## Zn3SSeTe (Imm2, #44), (100)-oriented surface, slab thickness = 8.1 Å
r2SCAN+D3(BJ) results
VBM depth below vacuum: 5.50 eV

## ordered GaAs0.75Sb0.25 (Pmm2, #25), Sn_As (site 1 of 2), sublattice concentration 1/12
HSE06 results
computed largest energy gap near the Fermi level: 0.672 eV
computed HOMO-LUMO gap: 0.000 eV
experiment: GaAs0.75Sb0.25 (alloy, F-43m): band gap 1.08 eV (film, 300 K, photoemission)